{"compound": "InGaZnO4 (amorphous, initially bare) after 2-for-1 substitution of Cl for O at 1.7 O sites per square nanometer", "system": "1.16 nm² cell", "method": "r2SCAN+rVV10", "remark": "from a provisional projection; one patch of a glass that a learned potential made", "mean ICOHP of the intact Ga–O back bonds before modification, for surface Ga bonded to 1 Cl of the added atoms [eV]": -5.45, "average Ga-O back-bond ICOHP after surface modification (unbroken bonds, surface Ga with 1 added Cl) [eV]": -5.76}